Simulation summary

NaAlH4 (Cmcm)
functional: optB88-vdW
remark: doubtful
reciprocal of the direction-averaged inverse hole effective mass: 1.563 m_e

CsHgBiF6 (P312)
functional: LDA
remark: doubtful
reciprocal of the direction-averaged inverse hole effective mass: 4.617 m_e